Calculated properties

orthorhombic B2 Ni2 Sr1 (Cmcm) | r²SCAN | nearest-neighbour spacing d(B–B): 1.73 angstrom | minimum Ni–B interatomic distance: 2.00 angstrom | minimum Sr–B interatomic distance: 2.87 angstrom